Computed values

Formula  Space group  Method  Formation energy per atom [eV atom⁻¹]
Cs3AlO3  C2/m  r2SCAN meta-GGA  -2.08
LaO2  Pa-3  DFT (PBE)  -2.50
TlTaO3  R3m  r2SCAN meta-GGA  -2.48
yttrium copper sulfide (YCu5S4)  P2/c  DFT (PBE)  -0.63